Computed values

Pt4LaSi (Cmmm) by PBEsol (remark: doubtful) -> refractive index at 193 nm 1.860
Zn5Au6Mg (Immm) by HISS -> density of states within about 0.4 eV of the Fermi level 0.189 states/eV per atom
Ga2BN3 (Imm2), (100) slab, 4.4 Å slab by HSE12s (remark: doubtful: it includes the strain energy of another functional's geometry) -> surface energy 1.78 J/m²
TiCoInSe3 (P2_1/m), neutral native cobalt interstitial, 36 atoms/cell by HSE06 -> density of states within about 0.4 eV of the Fermi level 0.098 states/eV per atom, spin polarisation near the Fermi level -30.98 %, net spin moment of the cell 12.97 μB, largest spin moment on one atom 1.969 μB
KBS2 (potassium metathioborate) (R-3c), (10-11) slab, 10.7 Å slab by HSE12s (remark: doubtful: it includes the strain energy of another functional's geometry) -> surface energy 0.16 J/m²
In3AuBa (I4mm) by PBEsol -> lowest optical phonon at the zone centre (negative if imaginary) 44.61 cm⁻¹
RuCs4O4 (I4/m), (100) slab, 17.0 Å slab by HSE06 (remark: not the ground state) -> surface energy 0.29 J/m²
V7Co6 (R-3m), (10-11) surface, 4.0 Å film by PBEsol -> work function 4.35 eV
AlGa3As4 (P2_1), neutral gallium-on-arsenic antisite defect (site 4 of 4), 64 atoms/cell by HSE06 -> calculated widest gap near the Fermi level 0.325 eV, calculated gap between filled and empty levels 0.325 eV [experiment: Ga0.75Al0.25As (alloy, F-43m): band gap = 1.81 eV (film, 300 K, direct, reflectivity)]
Nb2AsP (C2), carbon replacing arsenic (site 1 of 3), dopant: C, 12.5% by r2SCAN+D3(BJ) -> calculated gap between filled and empty levels 0.000 eV
Nb2Ag5ZnS8 (P1), pair in the close arrangement by HISS -> net spin moment of the cell 2 μB
IrCo5 (P-62m) by r²SCAN -> volume 11.4 Å³ per atom
AlIn2As3 (P2_1) by r²SCAN -> lattice constant a 5.964 Å, lattice constant b 5.956 Å, lattice constant c 9.408 Å
VIn2MgO6 (R3), neutral vanadium-on-magnesium antisite defect, 40 atoms/cell by r²SCAN (remark: doubtful: the run may have ended in a false, metastable or unconverged electronic or spin state) -> density of states within about 0.4 eV of the Fermi level 0.218 states/eV per atom, spin polarisation near the Fermi level 100 %
BiIn2Ag9 (P4/mmm) by HSE12s -> density of states within about 0.4 eV of the Fermi level 0.249 states/eV per atom
UB2 (P6/mmm), (11-20) surface, 10.7 Å film by r²SCAN -> work function 3.62 eV [experiment: UB2 (P6/mmm): work function = 3.3 eV (extrapolated to 0 K from linear high-temperature dependence)]
InScMgS4 (Imma), arsenic replacing sulfur (next to 1 In, 2 Mg and 1 Sc), sublattice concentration 1/16 by PET-OMat-S (machine-learned potential) -> substitution energy 2.59 eV
IrCs2Cl4Br2 (I4/mmm), bismuth replacing iridium, sublattice concentration 1/4 by r²SCAN -> density of states within about 0.4 eV of the Fermi level 0.434 states/eV per atom, spin polarisation near the Fermi level -56.72 %, net spin moment of the cell 3.982 μB, largest spin moment on one atom 0.694 μB
Ga3Ti7Hf3Sb3 (P-62m), neutral titanium-on-antimony antisite defect, 32-atom supercell, referenced to the pure elements by r²SCAN -> formation energy 1.96 eV
Zn2In2O5 (R3m), (11-20) surface, 5.2 Å film by r2SCAN+D3(BJ)-ATM -> surface energy 1.21 J/m²
Ga9Co2Ba (P6/mmm), neutral interstitial hydrogen atom, 24 atoms/cell by r²SCAN -> largest shift of a host atom 0.238 Å
HgCa2Br6 (C2/m), neutral calcium vacancy, 27-atom supercell, referenced to the pure elements by HSE06+D3(BJ) (remark: doubtful: it includes the strain energy of another functional's geometry) -> formation energy 8.82 eV
BaCuAs (Cmcm) by r²SCAN -> density of states within about 0.4 eV of the Fermi level 0.124 states/eV per atom
Sc2SbTe (P4/mmm) by PBEsol (remark: doubtful) -> density of states within about 0.4 eV of the Fermi level 0.479 states/eV per atom